We ran r2SCAN+rVV10 on UBr3F (C2/m) and found that its hole mass (at 3° from a) is 8.9 m_e, its hole mass (along b) is 14 m_e and its hole mass (at 3° from the normal to the ab plane) is 21 m_e.
When KAsBrF3 (P-1) is calculated with r2SCAN, the hole mass (at 13° from b) is 2.8 m_e and the hole mass (at 4° from a) is 9.9 m_e.
We ran r2SCAN+rVV10 on nitronium nitrate (nitric anhydride) and found that its hole mass (in the ab plane) is 2.7 m_e and its hole mass (along c) is 26 m_e.
When Ca2AgSbS4 (Fmm2) is calculated with r2SCAN, the hole mass (along b) is 0.15 m_e, the hole mass (along a) is 0.32 m_e and the hole mass (along c) is 0.40 m_e.
When CuV(PO4)2 (P21/m) is calculated with r2SCAN, the hole mass (along a) is 2.7 m_e and the hole mass (along b) is 17 m_e.
When SrTeCl6 (R-3) is calculated with r2SCAN+rVV10, the hole mass (in the ab plane) is 6.0 m_e and the hole mass (along c) is 4.6 m_e.
When Eu(OH)F (C2/m) is calculated with r2SCAN, the hole mass (along b) is 47 m_e.
We ran r2SCAN on Li2AmSiO4 (I-42m) and found that its hole mass (in the ab plane) is 25 m_e and its hole mass (along c) is 29 m_e.
When PrNd2Pm3N6 (C2/m) is calculated with r2SCAN, the hole mass (at 2° from the normal to the bc plane) is 0.47 m_e and the hole mass (across that direction) is 0.45 m_e.
We ran r2SCAN+U on Na2CrCl2F2 (P-1) and found that its hole mass (at 4° from a) is 2.5 m_e and its hole mass (at 15° from [01−1]) is 38 m_e.
We ran r2SCAN+U on RaSrCo2O6 (Amm2) and found that its hole mass (along b) is 0.93 m_e, its hole mass (along a) is 3.8 m_e and its hole mass (along c) is 6.5 m_e.
When RbCaBiBr6 (P312) is calculated with r2SCAN+rVV10, the hole mass (in the ab plane) is 10 m_e and the hole mass (along c) is 7.0 m_e.
We ran r2SCAN+rVV10 on ErI2Br (C2/m) and found that its hole mass (at 4° from [101]) is 0.57 m_e, its hole mass (at 5° from [10−1]) is 1.8 m_e and its hole mass (along b) is 1.9 m_e.
When C5H6NO3P (Pna21) is calculated with r2SCAN+rVV10, the hole mass (along a) is 2.9 m_e and the hole mass (along b) is 19 m_e.
We ran r2SCAN+U on La2Mn3Sb3O14 (C2/m) and found that its hole mass (at 14° from the normal to the bc plane) is 1.4 m_e, its hole mass (along b) is 3.4 m_e and its hole mass (at 14° from c) is 8.2 m_e.
We ran r2SCAN on LiLaO2 (P21/c) and found that its hole mass (at 6° from [101]) is 1.1 m_e, its hole mass (at 7° from [10−1]) is 3.1 m_e and its hole mass (along b) is 11 m_e.
We ran r2SCAN+rVV10 on CdBeBr4 (P-42c) and found that its hole mass (in the ab plane) is 4.5 m_e and its hole mass (along c) is 2.9 m_e.
We ran r2SCAN on CaPdIO6 (P-31c) and found that its hole mass (in the ab plane) is 38 m_e.
When CaAgAlF6 (P-31c) is calculated with r2SCAN, the hole mass (in the ab plane) is 8.9 m_e and the hole mass (along c) is 6.5 m_e.
When Na2Nb2SeS3 (P3m1) is calculated with r2SCAN, the hole mass (in the ab plane) is 0.78 m_e and the hole mass (along c) is 0.55 m_e.
When Tl2Ta2(HP5O16)(PO4)2 (P21/m) is calculated with r2SCAN, the hole mass (along a) is 4.1 m_e, the hole mass (along b) is 4.2 m_e and the hole mass (normal to the ab plane) is 29 m_e.
We ran r2SCAN on Ba(N3)2 (barium azide) (P21/m) and found that its hole mass (along a) is 2.4 m_e and its hole mass (along b) is 7.0 m_e.
When YMoN3 (P21/m) is calculated with r2SCAN, the hole mass (along b) is 0.91 m_e, the hole mass (at 17° from [101]) is 1.1 m_e and the hole mass (at 3° from [10−1]) is 4.7 m_e.
When ZnSnF4 (P-1) is calculated with r2SCAN, the hole mass (at 11° from b) is 0.83 m_e, the hole mass (at 9° from a) is 1.8 m_e and the hole mass (at 9° from the normal to the ab plane) is 13 m_e.
When V4S9Br4 (P4/nmm) is calculated with r2SCAN+rVV10, the hole mass (in the ab plane) is 29 m_e and the hole mass (along c) is 42 m_e.
We ran r2SCAN+U+rVV10 on V2IBr5 (P1) and found that its hole mass (at 8° from b) is 3.7 m_e, its hole mass (at 11° from the normal to the bc plane) is 4.6 m_e and its hole mass (at 13° from the normal to the ab plane) is 6.5 m_e.
When Ba3SnTeS4 (Cmcm) is calculated with r2SCAN+rVV10, the hole mass (along a) is 0.48 m_e, the hole mass (along b) is 3.3 m_e and the hole mass (along c) is 26 m_e.
We ran r2SCAN on SrAu2(SO4)4 (C2/m) and found that its hole mass (along b) is 3.6 m_e.
We ran r2SCAN on KNaSnF6 (P312) and found that its hole mass (along c) is 40 m_e.
When RaCe2VO5 (Immm) is calculated with r2SCAN+U, the hole mass (along a) is 6.2 m_e, the hole mass (along c) is 7.0 m_e and the hole mass (along b) is 18 m_e.
When AgZn2AlTe4 (I-42m) is calculated with r2SCAN+rVV10, the hole mass (in the ab plane) is 0.59 m_e and the hole mass (along c) is 0.53 m_e.
When CdSnAsP (Cc) is calculated with r2SCAN+rVV10, the hole mass (at 18° from the normal to the ab plane) is 0.21 m_e, the hole mass (along b) is 0.42 m_e and the hole mass (at 18° from a) is 0.44 m_e.